Computed values

At the HSE06 level, a silicon vacancy defect in α-quartz silica [P3₂21, #154] (energetically preferred configuration in each charge state) (remark: depends on the cell's size; not checked against measurements) shows an Ω_rel at q = 0 of -20.7 Å3, a rate of change of formation energy with (001) in-plane biaxial tensile strain at charge 0 of -41 meV/%, a dE_f/dε for uniaxial stress ∥ [100] (ε > 0 in tension, q = 0, min. over orientations) of -97 meV/% and a strain derivative of the defect formation energy for uniaxial stress along [100] (tensile strain positive), charge state 0, maximum over defect orientations of 85 meV/%.

According to LAK + Boltzmann transport with a constant mean free path, CaPt2 [P63/mmc] (r2SCAN structure) (remark: the same calculation in r2SCAN missed its lab check) has a single-band carrier concentration at 295 K from the absolute value of the mean R_H of 1.36 ×10²² cm⁻³ and a Hall mobility per nm of mean free path at 295 K of 2.13 cm²/Vs.

According to transition-state theory on rev-vdW-DF2//r²SCAN+rVV10, the reaction [O]* + Mo(CO)6 → [O]Mo(CO)5* + CO at a full inhibitor layer of CF3COOH (bound by CF3COOH → C2OF3* + O* + ½ H2; 3.4 per nm²), less one molecule per cell, on bare W(110) surface (at a gas pressure of 10 Pa, in a 1.48 nm² simulation cell) (remark: not checked against measurements; an upper limit; with estimated vibrations) has a log10 of the reactive sticking coefficient at 250 °C of -1.8.

According to r²SCAN, an In atom (bonded to 5 O at 2.08 to 2.17 Å) in amorphous InGaZnO4 of low density (5.53 g/cm³) (defect-free, quenched sample 6) (remark: such values missed their lab check, which had only other elements; a learned potential made the glass; the sign means little, as η is near 1) has a ¹¹⁵In quadrupole coupling C_Q (eQV_zz/h) of 130 MHz and an asymmetry parameter η of the electric field gradient tensor of 0.92.

According to rev-vdW-DF2, adsorbed CH₂NH on Al-terminated RuAl(100) has an adsorption-induced change in zero-point energy of 0.04 eV, a net charge of the adsorbed species by Bader analysis of -1.60 e, an adsorbate-induced work function change, one adsorbate per 1.07 nm² of 0.06 eV and an ω_max of the adsorbate (harmonic) of 3295 cm⁻¹.

According to r²SCAN + Landauer transport, the asymmetric 43.2° grain boundary (5 -8 4)/(-10 -2 1) (Σ35) in L12 Al3Sc (remark: this method missed its lab check on pure metals' clean boundaries; a form of nearly equal energy has another resistance) has a resistance–area product (RA) of 1.85 fΩ m², a R̄ (incident from (5 8̄ 4) grain) of 50.5 %, a R̄ (incident from (1̄0 2̄ 1) grain) of 52.4 % and a Landauer–Büttiker conductance per unit area of 0.2779 ×10¹⁵ S/m².

According to scalar-relativistic MP2, the isolated neutral B–V diatomic system (lowest state found, referenced to the free atoms) (remark: not checked against measurements) has a pair interaction energy at an interatomic distance of 0.35 Å of 732.4 eV, a pair interaction energy at an interatomic distance of 0.4 Å of 524.4 eV, a pair interaction energy at an interatomic distance of 0.45 Å of 388.2 eV, a pair interaction energy at an interatomic distance of 0.5 Å of 293.6 eV, a pair interaction energy at an interatomic distance of 0.6 Å of 169.1 eV and a pair interaction energy at an interatomic distance of 0.7 Å of 95.23 eV.

At the r²SCAN+rVV10 level, a wurtzite-type Ga₀.₆₇Sc₀.₃₃N(0001) capacitor with N-terminated NbN(111) electrodes at zero bias (8-cation-layer monodomain film, minority cations ordered in zigzag chains, sharp interfaces, NaCl-type NbN electrodes strained to the film lattice, layer index increasing in the direction of the polarization) (remark: not checked against measurements; the electrode is strained by up to 6.2%; an electrode reconstructed) shows an out-of-plane polar cation–anion displacement in cation layer 1 of 0.50 Å, an out-of-plane polar cation–anion displacement in cation layer 2 of 0.56 Å, an out-of-plane polar cation–anion displacement in cation layer 3 of 0.58 Å, an out-of-plane polar cation–anion displacement in cation layer 4 of 0.58 Å, an out-of-plane polar cation–anion displacement in cation layer 5 of 0.58 Å and an out-of-plane polar cation–anion displacement in cation layer 6 of 0.57 Å.

At the rev-vdW-DF2 level, the band of the umbrella of CH3 bonded to Si (3 modes per cell) at the reacting site after the step SiMe3Cl → SiMe3* + Cl* on bare p(2x2) Si(100) slab with buckled Si–Si dimers (1.2 nm² surface cell) (remark: not checked against measurements; the product may have lower forms) shows an IR intensity per cell with the field normal to the surface of 6.1 km/mol.

At the r²SCAN + Boltzmann transport with a constant mean free path level, BaRh3Pb6 [Cmcm] (r2SCAN structure, axes c < a < b) (remark: not checked against measurements) shows a transverse orbital magnetoresistance Δρ/ρ at Bλ = 100 T nm (averaged over three axes) of 4.6 %, a transverse orbital magnetoresistance Δρ/ρ at Bλ = 1000 T nm (averaged over three axes) of 110 %, a three-axis-averaged longitudinal orbital magnetoresistance at Bλ = 100 T·nm of 2.1 % and a three-axis-averaged longitudinal orbital magnetoresistance at Bλ = 1000 T·nm of 24 %.

According to ωB97M-V/SMD//B3LYP-D4, the first transition state in the aqueous oxidation of the Ge-Ge bond of Ge(GeH3)(OH)2-GeH3 (a cluster model of germanium) by ClO⁻ (3 further explicit waters, etchant at 1 mol/L, multistep oxidation; at this point: Ge-O forms) has a WBI of the Ge–Ge bond to the leaving group of 0.93, a charge of the central Ge in Knizia's intrinsic atomic orbital scheme of 0.91 e, an IAO charge on the leaving Ge of 0.26 e and a forming-bond Ge–O Wiberg index of 0.11.

According to ωB97M-V//r²SCAN+rVV10, SnF₄ adsorbed on hydroxylated α-Al₂O₃(0001) with 15.3 × 10¹⁴ bridging OH per cm² (molecularly adsorbed at 0.73 per nm²) (remark: not checked against measurements; at best metastable, as a reacted form is lower in r2SCAN+rVV10; a bond of the surface opens) has an adsorption energy E_ads (negative = exothermic) of -2.15 eV.